formula  method  remark  log10 of the forward rate constant in s⁻¹ (200 °C)  log10 of the forward rate constant in s⁻¹ (300 °C)  log10 of the forward rate constant in s⁻¹ (400 °C)
Al(CH₃)I* dissociation into AlI* and CH₃* on Mo(110)  harmonic transition-state theory on rev-vdW-DF2  this method missed its lab check on barriers; an adsorbate has partly split; a pose with a barely broken bond is lower; no saddle, as the path falls straight to the products  0.2  2.2  3.6